Task: estimate the DD-PBE0 on HSE06 geometries result for the (F_O–F_O) defect complex in rutile (titanium dioxide) (charge 0, spin 1, about C2 symmetry, nucleus: Ti with 6 O at 1.91 to 2.00 Å, 3.56 Å from the atom with the most spin, mean of 2 alike) (remark: not checked against measurements).
Answer: ⁴⁷Ti quadrupolar coupling constant -14.1 MHz

Task: estimate the PBEsol on HSE06 geometries result for P on Si's site next to Ti on Hf's site in HfSiO4 (I41/amd) (charge -2, spin 1/2, about C1 symmetry, nucleus: Ti with 7 O at 2.05 to 2.55 Å, part of the defect and with the most spin) (remark: not checked against measurements).
Answer: ⁴⁷Ti quadrupolar coupling constant -39.7 MHz

Task: estimate the r²SCAN on HSE06 geometries result for the (Mg_Si–Ti_Si) defect complex in 4H-silicon carbide (4H polytype, charge -1, spin 1/2, on the quasi-cubic site of Si and the quasi-cubic site of Si, about C1 symmetry, nucleus: Ti with 4 C at 1.92 to 2.03 Å, part of the defect, 4.97 Å from the atom with the most spin) (remark: not checked against measurements).
Answer: ⁴⁷Ti quadrupolar coupling constant -18.4 MHz

Q: What does HSE give for the Co_Ti defect in antiferrodistortive strontium titanate (charge +1, spin 1, about C1 symmetry, nucleus: Ti with 6 O at 1.84 to 2.11 Å, 3.96 Å from the atom with the most spin) (remark: not checked against measurements; a lower, rearranged state exists; some of the distortion may be the host's own)?
A: The ⁴⁷Ti quadrupolar coupling constant is 16.6 MHz and the asymmetry parameter η is 0.15.

Task: estimate the PBEsol on HSE06 geometries result for the (Si_N–Ti_Si) defect complex in β-silicon nitride (P63/m) (charge +2, spin 3/2, on the N site with 3 Si at a mean 1.74 Å, about Cs symmetry, nucleus: Ti with 5 N at 2.34 to 2.75 Å and 3 Si at 2.56 to 2.66 Å, part of the defect and with the most spin) (remark: not checked against measurements; the ground state is unsure).
Answer: ⁴⁷Ti quadrupolar coupling constant -22.8 MHz

Task: estimate the DD-PBE0 on HSE06 geometries result for Ti on B's site in BN (F-43m) (charge 0, spin 1/2, about D2d symmetry, nucleus: Ti with 4 N at 1.85 Å, part of the defect and with the most spin) (remark: not checked against measurements).
Answer: ⁴⁷Ti quadrupolar coupling constant 41.5 MHz

Q: What does HSE give for the Ti_Zr defect in monoclinic zirconia (charge -1, spin 1/2, about C1 symmetry, nucleus: Ti with 7 O at 2.03 to 2.34 Å, part of the defect and with the most spin) (remark: not checked against measurements)?
A: The ⁴⁷Ti quadrupolar coupling constant is 63.3 MHz and the asymmetry parameter η is 0.74.

Q: What does r²SCAN on HSE06 geometries give for the (Mg_Al–Ti_Al) defect complex in w-aluminum nitride (charge +1, spin 1/2, about Cs symmetry, nucleus: Ti with 4 N at 1.88 to 1.93 Å, part of the defect, 4.99 Å from the atom with the most spin) (remark: not checked against measurements)?
A: The ⁴⁷Ti quadrupolar coupling constant is 11.8 MHz.